TASK on r²SCAN geometries run on bulk InP (F-43m) in which 3.12% of the indium sites are occupied by yttrium (impurity density 6.1×10²⁰ cm⁻³), non-SOC calculation, ordered array of charge-neutral dopants, undoped r2SCAN+rVV10 cell parameters (remark: not checked against measurements) finished: mean energy Ed − Ev of the Y-derived d level within the conduction band = 3.01 eV, onset of the Y d band within the conduction band, measured from the valence band top = 2.89 eV, energy above the valence band edge of the top of the Y d level in the conduction band = 3.18 eV, Y d-level occupancy (level in the CB) = 0.0 %, Y weight (Y d level in CB) = 32 %